First-principles data

Pb substituting for Al (10-fold site) in Al8Mn4La in C2/m, monoclinic (1 in 16) was studied in HSE06 (remark: not the ground state), where its density of states within about 0.4 eV of the Fermi energy equals 0.345 states/eV per atom, its DOS spin polarization near EF equals -31.60 %, its net magnetic moment of the simulation cell (spin only) equals 28.85 Bohr magnetons and its highest spin moment of any atom equals 3.977 Bohr magnetons.
Within HSE12s, the (110) surface of Sn4Ni2Pd in C2/m, monoclinic (11.6 Å film) (remark: doubtful: it includes the strain energy of another functional's geometry) is found to have a surface energy of 1.12 J/m².
The (10-10) surface of Na3Sr3Sb2Bi in P-62m (21.3 Å film) was studied in HSE06, where its average nearest-neighbor distance equals 3.226 Å, its slab thickness between the outermost nuclei equals 20.05 Å and its smallest interatomic separation equals 3.052 Å.
Within HSE03, a (010)-oriented film of CuPdCa3 (about 8 Å thick (on the ordered crystal's own axes), with La for the outermost Ca) is found to have a work function φ of 2.78 eV.
Within vdW-DF3-opt2, the (100) surface of In2AuNi2 in P4/mbm, tetragonal (10.3 Å film) (remark: doubtful: it includes the strain energy of another functional's geometry) is found to have a surface energy of 1.54 J/m².
Within vdW-DF3-opt1, Cd3HgSe3S in Amm2 (remark: doubtful: it includes the strain energy of another functional's geometry) is found to have an E_f of -0.50 eV/atom.
The (110) surface of RhZrHf4 in P4/mmm, tetragonal (9.1 Å film) was studied in PET-OMat-S (machine-learned potential), where its surface energy equals 1.47 J/m².
Within r2SCAN, V3HfTa4C6 in P1, triclinic is found to have a crystal density of 11.31 g cm⁻³, an average nearest-neighbor distance of 2.086 Å, a lattice parameter along the a axis of 5.384 Å, a unit cell dimension b of 6.142 Å, a unit-cell edge length c of 6.143 Å and an average distance d_avg from V to the 4 nearest atoms of 2.070 Å.